First-principles data

formula	space group	case	functional	result	measured
VMoS2Se2	P-6m2	W substituting for Mo, under +2.4% of biaxial strain in the (0001) plane (on the ordered crystal's own axes), 1 in 4	PBE+D3(BJ)	a-axis length 3.284 Å; lattice constant c 12.15 Å; average distance from the dopant site to its 6 nearest neighbors 2.429 Å; per-atom volume change ΔV/V_0 0.162 %	-
zinc-blende ZnS	F-43m	-	DFT (PBEsol)	a-axis length 5.355 Å; ρ 4.215 g cm⁻³; average nearest-neighbor distance ⟨d_NN⟩ 2.319 Å; S–neighbour distance averaged over the 4 closest atoms 2.319 Å	a = 5.42 Å (β), density = 4.09 g/cm³ (α, cubic, 293 K)